[revTPSS] monoclinic potassium hydroxide (P21/c): ΔHf = -1.25 eV atom⁻¹ [observed: KOH (monoclinic, P21/m): formation enthalpy = -424.7 kJ/mol, or -1.467 eV/atom (298.15 K)]
[rVV10] tetragonal strontium peroxide (I4/mmm): ΔHf = -2.12 eV atom⁻¹ [observed: formation enthalpy = -633.4 kJ/mol (298 K)]
[RPBE] cubic ZrTe3O8 (Ia-3): ΔHf = -1.47 eV atom⁻¹
[GGA-PBE] rutile TiO2 (P42/mnm): ΔHf = -3.02 eV atom⁻¹ [observed: formation enthalpy = -218 kcal/mol (rutile, 298 K)]